Calculated properties

Crystal  System  Method  Remark  ΔE_rxn of the conversion [eV]
pristine amorphous Al2O3 surface  reaction Al* + HfCl4(g) → [1 Hf in Al's place, with 1 Cl adsorbed]* + AlCl3(g) at a top Al atom (originally bonded to 3 O), periodic surface cell, 1.11 nm² in area  HSE06-D3(BJ)//r2SCAN+rVV10  not checked against measurements; one patch of a glass that a learned potential made  -0.18
bare (10-10) surface of wurtzite ZnO  reaction Zn* + ZrCl4(g) → [1 Zr in Zn's place, with 2 Cl adsorbed]* + ZnCl2(g) at a top Zn atom (originally bonded to 3 O), periodic surface cell, 1.34 nm² in area  r2SCAN+rVV10  not checked against measurements  -2.75
pristine amorphous HfO2 surface  reaction Hf* + 2 BBr3(g) → [2 B in Hf's place, with 2 Br adsorbed]* + HfBr4(g) at a top Hf atom (originally bonded to 5 O), periodic surface cell, 1.19 nm² in area  r2SCAN+rVV10  not checked against measurements; one patch of a glass that a learned potential made; the new atom lies far from the old one's site  -4.85
In2O3 (bixbyite), (111) surface, no adsorbates  reaction In* + BBr3(g) → [1 B in In's place]* + InBr3(g) at a top In atom (originally bonded to 5 O), periodic surface cell, 1.78 nm² in area  HSE06-D3(BJ)//r2SCAN+rVV10  not checked against measurements  -1.01
unpassivated MgO(100) surface  reaction Mg* + NbF5(g) → [1 Nb in Mg's place, with 3 F adsorbed]* + MgF2(g) at a top Mg atom (originally bonded to 5 O), periodic surface cell, 1.41 nm² in area  ωB97M-V//r2SCAN+rVV10  not checked against measurements  0.14